| Crystal | Symmetry | Case | Functional | Remark | Result |
|---|---|---|---|---|---|
| Ge$_2$SeTe | - | ultrathin sheet, -1.5% biaxial strain in its plane | N12-SX | doubtful: it relaxed to a cell whose proportions differ from the given one's by over 8% | calculated smallest direct gap 1.148 eV; energy relative to the unstrained cell 3.836 meV/atom; mean in-plane stress, positive in tension -0.768 N/m |
| Y$_5$Nb$_2$O$_{12}$ | C2/m | -1% biaxial strain in the (001) plane | r2SCAN meta-GGA | - | density of states within about 0.4 eV of the Fermi level 0.077 states/eV per atom; energy relative to the unstrained cell 2.792 meV/atom; mean in-plane stress, positive in tension -3.123 GPa |
| CaMnSb2 | P4/nmm | -1.5% biaxial strain in the (001) plane | SevenNet-l3i5 (machine-learned potential) | - | volume 24.8 Å³ per atom |
| Ni$_{10}$SnSiSe$_4$ | Cmmm | -1.6% uniaxial strain along [001] | rev-vdW-DF2 | - | volume 14.7 Å³ per atom |
| CuGaClBr$_3$ | P1 | - | GGA-PBEsol | - | calculated band gap 1.83 eV |
| C6F4Cl2 | P21/c | - | rVV10 | - | calculated band gap 3.30 eV |
| La3Ag3Bi4 | I-43d | - | EV93 | - | hole mass (harmonic mean over directions) 0.440 m_e |
| Ti3MoCo2Si3 | Amm2 | -1% biaxial strain in the (001) plane | HSE06 hybrid DFT | - | density of states within about 0.2 eV of the Fermi level 0.363 states/eV per atom; energy relative to the unstrained cell 3.157 meV/atom; mean in-plane stress, positive in tension -3.886 GPa |
| Lu$_2$ZnSi$_2$ | Immm | - | r2SCAN meta-GGA | - | lattice constant a 3.988 Å; lattice constant b 5.564 Å; lattice constant c 8.456 Å; density 8.345 g/cm³; mean distance to the nearest neighbour 2.624 Å |
| InZrN2 | Imma | - | DFT-LDA | doubtful: it includes the strain energy of another functional's geometry | formation energy -1.10 eV per atom |
| K$_5$AgO$_2$Se | P4/mmm | +2% uniaxial strain along [001] | GGA-PBEsol | - | calculated band gap 1.59 eV |
| Ge | P43212 | +3% biaxial strain in the (100) plane, other dimensions held | HSE06 hybrid DFT | - | mean distance to the nearest neighbour 2.501 Å; shortest distance from Ge to its first shell of neighbours 2.501 Å; longest distance from Ge to its first shell of neighbours 2.559 Å |